Computed values

Q: What does DFT (r2SCAN) give for SbFeO3 (R3m) (+0.75% uniaxial strain along [0001])?
A: The net magnetic moment μ is 0.00 μB per atom.

Task: estimate the PET-OMAD-S (machine-learned potential) result for Ga6P3As2Sb (#156).
Answer: isotropic shear modulus μ (Hill approximation) 35.65 GPa, Young's modulus (Voigt–Reuss–Hill average) 90.58 GPa, elastic stiffness constant C11 114.8 GPa, elastic stiffness constant C12 47.05 GPa, elastic stiffness constant C13 31.54 GPa and elastic stiffness constant C33 142.8 GPa